Computed values

A recoiling Sb atom in GaSb [F-43m] (bonded to 4 Ga, 144-atom cell at 0 K, kicked along [0.75 0.4 1], 54° from pointing at a bonded neighbour, on a line that passes 1.4 Å from the Sb atom 4.1 Å ahead, one trajectory after a recoil of 13.1 eV) was studied in r²SCAN molecular dynamics, where its number of surviving Ga vacancies equals 0.00, its number of surviving Sb vacancies equals 0.00, its number of surviving interstitials, off-site atoms and antisites equals 2, its number of atoms relocated to another lattice site of their own species equals 1 and its final distance of the primary recoil atom from its original lattice site equals 4.4 Å.